Simulation summary

crystal  symmetry  case  functional  remark  result  experiment
GdSbSiO6  P312  -  DFT-HSE06  -  calculated band gap 5.8 eV  -
PbTe  P63/mmc  -  r²SCAN+rVV10  -  crystal density 8.09 g/cc; energy relative to competing phases 14 meV atom⁻¹; cohesive energy 3.28 eV atom⁻¹  PbTe (Fm-3m): cohesive energy 465 kJ/mol (heats of formation); PbTe (altaite, Fm-3m): density 8.16 g/cm³ (293 K)
ScCo4Cd (110) surface  F-43m  -  DFT-r2SCAN  -  vacuum work function 4.1 eV  -
Sc3MgNbP5  P63mc  -  DFT-r2SCAN  -  shear modulus μ 53 GPa; tensile modulus 135 GPa  -
Li4YZnP3  R3m  start: r²SCAN, carriers: electrons  G0W0 from r²SCAN, with spin-orbit coupling where it matters, at 300 K  -  m*_DOS (electrons, G0W0) 1.71 m_e  -
NaSr3Bi3WO12  P1  -  DFT-r2SCAN  -  bulk modulus 86 GPa  -
Ir4Si5  P21/m  -  r²SCAN, for the best-conducting or the mean polarisation  above a zero of ε1 at 1.30 eV that is too damped to count  lowest plasmon energy for the most conductive or the average polarisation 22.34 eV  -
RaPo  Fm-3m  temperature: 600, bands: hse06, carriers: electrons, doping: 19  AMSET without the carriers' screening of phonons (r²SCAN's bands fitted to HSE06's, with spin-orbit coupling)  -  AMSET electron drift mobility at T = 600 K 29 cm2/V·s; AMSET electron mobility along the second-best axis at 600 K 29 cm2/V·s; relative contribution of polar optical phonons to electron scattering in the pure crystal at 600 K 99 %; electron POP scattering rate at 600 K (undoped crystal) 228.2 per ps; μn from AMSET at 600 K and 10¹⁹ electrons/cm³ 25 cm2/V·s; electrical conductivity at an electron concentration of 10¹⁹ cm⁻³ and 600 K (AMSET) 41 S/cm  -
Sc3Se4  Cmmm  -  phonons alone in r²SCAN, at 300 K  -  electron λ_mfp (300 K, r2SCAN, any SOC correction applied) 9.2 nm; r2SCAN electron-phonon resistivity at room temperature, SOC-corrected where applicable 28.57 micro-ohm cm  -
Sr(BrO3)2  P21  -  G0W0 from r²SCAN (with r²SCAN's spin-orbit coupling added)  -  calculated direct QP gap (G₀W₀+SOC) 7.00 eV; calculated ΔEg (direct minus fundamental, SOC-corrected G0W0) 0.00 eV  -
cinnabar CdTe  P3121  -  HSE06+D3  -  net magnetization 0.0 μB per atom  -
Ag2TaNbS4 (0001) surface  P-6m2  -  DFT-r2SCAN  -  specific surface energy 0.6 J m-2  -
BiAl4Sn3P4S20Br  P1  -  r²SCAN+rVV10  -  net magnetization 0.0 μB per atom  -
Y3Ni3InSb2  Imm2  -  DFT-r2SCAN  -  shear modulus μ 43 GPa; tensile modulus 112 GPa  -
MgPdO3  C2/m  -  r²SCAN+rVV10  -  ΔHf -1.5 eV atom⁻¹  -
Li4MgPtS4  P-1  no spin  HSEsol  -  V/N 17 Å³/atom  -
Ca2InGa2GeSi2O12F  P21/m  -  G0W0 from r²SCAN (with r²SCAN's spin-orbit coupling added)  -  calculated direct QP gap (G₀W₀+SOC) 6.34 eV; calculated ΔEg (direct minus fundamental, SOC-corrected G0W0) 0.06 eV  -
CdTe2  P-421m  carriers: holes, per-atom: 0.1  DFT-r2SCAN  -  λ (r2SCAN, 0.1 holes/atom) 0.82; r2SCAN logarithmically averaged phonon energy ħω_log at a doping of 0.1 holes per atom 4.9 meV  -
HgCdS2  I-42d  -  r²SCAN+rVV10  -  crystal density 6.19 g/cc; energy relative to competing phases 26 meV atom⁻¹; cohesive energy 2.54 eV atom⁻¹  -
ScInTeSe (11-20) surface  R3m  -  DFT-r2SCAN  -  specific surface energy 0.5 J m-2  -
AlTaO4  P2/c  -  DFT-HSE06  -  calculated band gap 5.3 eV  -
Mg2VO3  P-3m1  temperature: 300  Boltzmann equation in PET-OMat, on a structure that the potential relaxed and DFT didn't  -  relative coherence contribution to the lattice thermal conductivity at room temperature (BTE, machine-learned potential) 1.70 %; fraction of the scattering of heat-carrying phonons arising from four-phonon (4ph) processes at room temperature in a Boltzmann transport calculation with a machine learning interatomic potential (MLIP) 11.1 %; cutoff MFP giving half of the total lattice thermal conductivity at room temperature by the BTE with a machine-learned force field 17.9 nm; 300 K lattice thermal conductivity (LTC) along a from the Peierls–Boltzmann equation using a machine-learned potential 21.86 W/m-K; κph,b (300 K, MLIP + BTE) 21.86 W/m-K; c-axis lattice thermal conductivity at room temperature from the Boltzmann transport equation with a machine-learned potential 17.54 W/m-K  -
TaW3  Fm-3m  (211) surface  DFT-r2SCAN  -  specific surface energy 3.7 J m-2  -
Li5Ni4GaTi2O12 (011) surface  C2  -  DFT-r2SCAN  may be polar  specific surface energy 1.3 J m-2  -